WRuSi (#157), As on the Si site (3-fold site), on 1 of 9 sublattice sites | PBE (remark: doubtful: it includes the strain energy of another functional's geometry) | ΔE_sub: 1.05 eV
Cd2TeSe (P-4m2), Ga substituting for Cd, 1 in 16 | r²SCAN (remark: doubtful) | ΔE_sub: 1.04 eV
TaNbCN (#160), Zr on the Nb site, on 1 of 7 sublattice sites | PBE | ΔE_sub: -1.17 eV
Ge5Si3 (#160), B on the Si site (site 1 of 3), on 1 of 12 sublattice sites | PET-MAD-S 1.6 (machine-learned potential) | ΔE_sub: 0.71 eV
In2AlP2As (#156), Se on the P site (next to 3 Al and 1 In), on 1 of 8 sublattice sites | PBE (remark: doubtful) | ΔE_sub: 0.22 eV
Ba2SnTiO6 (#225), In on the Sn site, on 1 of 4 sublattice sites | PBEsol (remark: doubtful: it includes the strain energy of another functional's geometry) | ΔE_sub: 1.76 eV
Hf3ZrTi2N6 (#2), Ru on the Ti site, on 1 of 4 sublattice sites | PET-OMat-S (machine-learned potential) | ΔE_sub: 4.43 eV
Ru3Ga4 (P-1), Hg substituting for Ga (6-fold site), under -0.5% of biaxial strain in the (100) plane, 1 in 20 | PBEsol | ΔE_sub: 1.02 eV
CdMnTe2 (Cmmm), Bi substituting for Te (next to 4 Cd and 2 Mn), 1 in 16 | LDA (remark: doubtful: it includes the strain energy of another functional's geometry) | ΔE_sub: 1.22 eV
CuAl2S4, Sn on the Al site (4-fold site) in a sheet, on 1 of 8 sublattice sites | AM05 (remark: doubtful: it includes the strain energy of another functional's geometry) | ΔE_sub: 2.06 eV
HfSnS2Se2 (#156), I on the S site (next to 3 Hf), on 1 of 8 sublattice sites | r2SCAN+D3(BJ) | ΔE_sub: 1.07 eV
InAlN2 (P3m1), Cd substituting for Al, 1 in 9 | PBEsol | ΔE_sub: 4.55 eV
ScGa2AlO6 (R3), Si substituting for Ga (site 2 of 2), 1 in 8 | optB88-vdW (remark: doubtful: it includes the strain energy of another functional's geometry) | ΔE_sub: 0.26 eV
HfZrS4 (#164), Al on the Zr site, on 1 of 4 sublattice sites | r2SCAN+rVV10 (remark: doubtful: it includes the strain energy of another functional's geometry) | ΔE_sub: 3.56 eV
Ge3Si3N8 (#174), C on the N site (next to 3 Si), on 1 of 16 sublattice sites | PBEsol | ΔE_sub: 3.79 eV
Hf2CN (#2), B on the C site, on 1 of 8 sublattice sites | MACE-MPA-0 (machine-learned potential) | ΔE_sub: 1.28 eV
rutile-type RuO2, F on the O site, on 1 of 16 sublattice sites | SevenNet-0 (machine-learned potential) | ΔE_sub: -0.67 eV
Se (P3121), Sb substituting for Se, 1 in 27 | SevenNet-0+D3(BJ) (machine-learned potential) | ΔE_sub: -0.13 eV
1T-HfS2, Lu on the Hf site, biaxial ε∥ = +3% on (0001), doping level 1/9 | MACE-MPA-0+D3(BJ) (machine-learned potential) | ΔE_sub: -0.36 eV
Li2GaPTe (#123), Sn on the P site, on 1 of 5 sublattice sites | PBE (remark: doubtful) | ΔE_sub: 1.23 eV
WMoS4 (#51), Re on the Mo site, on 1 of 4 sublattice sites | optB88-vdW (remark: doubtful: it includes the strain energy of another functional's geometry) | ΔE_sub: 1.87 eV
Si3C (#166), P on the C site, on 1 of 8 sublattice sites | r²SCAN | ΔE_sub: -0.51 eV
TiMoSe2Te2 (#187), Br on the Se site, biaxially strained by -0.8% in the ordered crystal's own (0001) plane, 1 out of 8 | PBE+D3(BJ) | ΔE_sub: 0.89 eV
Cu2HgBr4 (#121), Bi on the Hg site, on 1 of 5 sublattice sites | r2SCAN+D4 (remark: doubtful: it includes the strain energy of another functional's geometry) | ΔE_sub: 0.96 eV
WC-type NbN (P-6m2), Zr substituting for Nb, 1 in 18 | SevenNet-0 (machine-learned potential) | ΔE_sub: -0.71 eV
ZrNCl (R-3m), Se substituting for Cl, 1 in 8 | MACE-MPA-0+D3(BJ) (machine-learned potential) | ΔE_sub: 1.85 eV
TaWN2 (#25), Hf on the Ta site, on 1 of 8 sublattice sites | PBEsol (remark: doubtful) | ΔE_sub: -1.30 eV
InGaSbAs (#160), Pb on the In site, on 1 of 7 sublattice sites | r²SCAN (remark: doubtful) | ΔE_sub: 1.12 eV
WMoO6 (P4cc), V substituting for Mo, 1 in 4 | PBE | ΔE_sub: 0.86 eV
BaSrZr2O6 (#121), Nb on the Zr site, on 1 of 8 sublattice sites | MACE-MPA-0+D3(BJ) (machine-learned potential) | ΔE_sub: 2.11 eV
Sr2ZrTiO6 (#87), P on the O site (6-fold site), on 1 of 24 sublattice sites | MACE-MPA-0 (machine-learned potential) | ΔE_sub: 6.89 eV
InGaSe2, Hg substituting for In in a sheet, 1 in 8 | MACE-MPA-0 (machine-learned potential) | ΔE_sub: 0.61 eV